| Compound | Symmetry | Case | Functional | Remark | Result |
|---|---|---|---|---|---|
| AlN (wurtzite, overall cation-site occupancy: Mg 12.5%, Hf 12.5%, dopants only in every other basal plane) | - | stress-free, Al36Mg6Hf6N48 cell, uniform polarization reversal through the layered hexagonal structure | r2SCAN+rVV10 | not checked against measurements | polarisation switching barrier 142.5 meV per formula unit; energy of the switched state referenced to the as-built state, dopants staying on the same sites 0.0 meV per formula unit; Ps = ΔP/2 along the c axis 124.0 μC cm⁻² |
| wurtzite InN | P63mc | interstitial Ar, in the growth that favours it most, with chemical potentials relative to the elements of 0 eV for Ar | r2SCAN with HSE06 band edges | an unsure finite-size correction; a lower state may be missing; not checked against measurements | E_form at the VBM (q = 0) 6.19 eV; ΔHf (EF = E_VBM + Eg/2) 6.19 eV |
| an antiparallel bilayer of H-WTe2 on HfS2 in AbC BaB stacking | - | sites lettered from the bottom, anions in capitals, strained to a common lattice | HSE06-D3(BJ) on r2SCAN+rVV10 geometries | not checked against measurements; rough, as the gap is nearly or fully closed | ΔV (top vacuum − bottom vacuum) -7.4 mV |
| ZrSiO4 | I41/amd | P on Si's site next to a vacancy of Zr, charge -3, atom: O with 1 Si at 1.59 Å and 1 Zr at 2.06 Å, 2.2 Å from the defect | DFT (r2SCAN) | - | ground-state partial charge on oxygen from Bader analysis -1.44 e; Bader charge difference Δq of O (defective minus pristine crystal) 0.04 e |
| gaseous SiMe2(iPr) | - | name: isopropyldimethylsilicon | binary-encounter-Bethe (BEB) theory on G0W0 levels//ωB97X-D3(BJ) | not checked against measurements | electron-impact TICS at 8 eV 0.0999 Å²; electron-impact TICS at 10 eV 0.470 Å²; electron-impact TICS at 12 eV 1.15 Å²; electron-impact TICS at 15 eV 3.12 Å²; electron-impact TICS at 20 eV 7.75 Å²; electron-impact TICS at 30 eV 14.1 Å² |
| Sc(N(CH3)2)3 adsorbed on Al/Sc-terminated Al3Sc(111) precovered with 6.9 CH3 per nm² | - | 2.03 nm² cell | rev-vdW-DF2 | this method missed its lab check on clean surfaces; it binds differently on the clean surface | adsorption energy relative to that on the clean surface (positive = destabilized) 1.54 eV |
| monoclinic HfO2 | P21/c | Ti on Hf's site next to interstitial Li, in its lowest form at each charge | hybrid DFT (HSE06) | not checked against measurements | E(0/−1) - E_VBM 4.88 eV; pressure coefficient of the (0/-1) transition level relative to the valence band maximum 23 meV/GPa; pressure coefficient of EC − ε(0/-1) -22 meV/GPa |
| O adatom layer on RuAl(110) terminated by both Al and Ru atoms | - | 1.01 nm² cell | RPBE//rev-vdW-DF2 | not checked against measurements; the surface itself rearranges; lies above a mixture of thinner and denser layers in rev-vdW-DF2; may be far too high, as forms that rebuild the surface were set aside | average formation energy per adsorbate at a coverage of 13.8 nm⁻², relative to gas-phase O₂ -2.40 eV |
| elemental silver (Ag) | No. 225 | Au substituting for Ag at the (111) coherent twin boundary | PBEsol on rescaled r2SCAN geometries (VASP) | not checked against measurements | segregation energy at the site closest to the fault plane (negative = bound) 0.004 eV; segregation energy at the lowest-energy site near the fault (negative = bound) 0.001 eV |
| initially bare amorphous InGaZnO4, then modified (O replaced by 2 F: 0.9 per nm²) | - | recoil ejection of GaF from the surface, kick along the outward normal to the group GaF as a whole with ligands that it shared with its neighbours, which has 3 Ga-O, 1 Ga-F and 1 F-In bonds to the surface and whose Ga lies 1.48 Å below the highest atom, 1.16 nm² cell at 0 K, one trajectory after a recoil of 17.18 eV, the departing fragment being the kicked atoms with any ligands that hung on them, less any that have broken away | r2SCAN molecular dynamics | a learned potential made the glass | departing fragment's kinetic energy normal to the surface at 8.75 fs 15.74 eV; departing fragment's kinetic energy normal to the surface at 18.06 fs 13.44 eV; departing fragment's kinetic energy normal to the surface at 27.95 fs 11.14 eV; departing fragment's kinetic energy normal to the surface at 39.19 fs 8.60 eV; departing fragment's kinetic energy normal to the surface at 51 fs 6.12 eV; departing fragment's kinetic energy normal to the surface at 65.31 fs 4.20 eV |
| cation-codoped polar orthorhombic Hf₀.₅Zr₀.₅O₂ containing Ga (3.12% of cation sites) and P (3.12% of cation sites) | - | stress-free, one quasi-random Hf15Zr15GaPO64 cell | r2SCAN+rVV10 | - | average volume per cation 33.56 Å3; average anion off-centering along the polar direction, relative to the fluorite sites 0.242 Å |
| CF₂ on the fluorinated (111) surface of bixbyite In₂O₃ carrying 10.1 F atoms per nm² | - | coverage 0.56 per nm², intact | r2SCAN+rVV10 | not checked against measurements; electrons probably enter the slab's conduction band, so it's sensitive to the cell and method; a lower structure may have been missed; one of several forms of this termination | energy of adsorption, negative when adsorption is favorable -1.81 eV |